Q: What does hybrid DFT (HSE06) give for the ScPdAuAg (100) surface in I-4m2, #119 (d_slab = 4.0 Å) (remark: doubtful)?
A: The N(E) within ~0.2 eV of EF is 0.412 states/eV per atom.

Q: What does hybrid DFT (HSE06) give for the (110) surface of Hf2Au3 in P4/nmm (9.9 Å film)?
A: The N(E) within ~0.2 eV of EF is 0.352 states/eV per atom.

Q: What does HISS give for TiCuAl2 in R-3m?
A: The N(E) within ~0.2 eV of EF is 0.581 states/eV per atom.

Q: What does DFT (r2SCAN) give for the U2Pd2In (100) surface in P4/mbm, #127 (d_slab = 3.7 Å)?
A: The N(E) within ~0.2 eV of EF is 1.314 states/eV per atom, the spin polarisation near the Fermi level is 30.19 % and the maximum atom-resolved spin moment is 2.789 μB.

Task: estimate the r2SCAN+D3(BJ) result for Bi3Se4 in R-3m, #166.
Answer: N(E) within ~0.2 eV of EF 0.382 states/eV per atom

Q: What does DFT (r2SCAN) give for the Ca2Pd2Ga (100) surface in C2/c, #15 (d_slab = 14.3 Å)?
A: The N(E) within ~0.2 eV of EF is 0.457 states/eV per atom.

Q: What does hybrid DFT (HSE06) give for the BaAgSn (100) surface in P4/nmm, #129 (d_slab = 9.7 Å)?
A: The N(E) within ~0.2 eV of EF is 0.592 states/eV per atom.

Q: What does DFT (LDA) give for the NiAl6 (0001) surface in R-3, #148 (d_slab = 11.2 Å) (remark: doubtful)?
A: The N(E) within ~0.2 eV of EF is 0.385 states/eV per atom.

Q: What does DFT (PBEsol) give for CaPtPdGa5 in Imm2, #44?
A: The N(E) within ~0.2 eV of EF is 0.292 states/eV per atom.

Q: What does vdW-DF2 give for the Nb2V2C3 (001) surface in C2/m, #12 (d_slab = 14.9 Å)?
A: The N(E) within ~0.2 eV of EF is 0.598 states/eV per atom.

Task: estimate the MS1 result for a (100) surface slab of Ti2RuSi2 (thickness ≈ 9 Å, indices referred to the ordered cell, Ta substituted for the outermost Ti).
Answer: N(E) within ~0.2 eV of EF 0.444 states/eV per atom

Q: What does DFT (PBEsol) give for the Ag5Se (10-10) surface in P-62m, #189 (d_slab = 4.4 Å)?
A: The N(E) within ~0.2 eV of EF is 0.395 states/eV per atom.

Q: What does r2SCAN+rVV10 give for the Cr2AlB2 (100) surface in Cmmm, #65 (d_slab = 5.8 Å)?
A: The N(E) within ~0.2 eV of EF is 0.334 states/eV per atom, the spin polarisation near the Fermi level is 71.63 % and the maximum atom-resolved spin moment is 2.557 μB.

Task: estimate the SG4 result for the ZrCu2Ga (10-10) surface in P6_3/mmc, #194 (d_slab = 3.6 Å).
Answer: N(E) within ~0.2 eV of EF 0.911 states/eV per atom

Q: What does TASK give for the Y5GaAl4 (101) surface in P4/mmm, #123 (d_slab = 10.5 Å)?
A: The N(E) within ~0.2 eV of EF is 0.380 states/eV per atom.

Task: estimate the r2SCAN+SOC result for the Pd8AuIn2 (010) surface in Immm, #71 (d_slab = 10.6 Å).
Answer: N(E) within ~0.2 eV of EF 0.653 states/eV per atom